formula	symmetry	functional	calculated least direct gap [eV]
Y2MgAl4TiO12	Pm	HSE06 hybrid DFT	4.58
cubic Mg₃O₄V	Pm3̄m	r2SCAN meta-GGA	2.25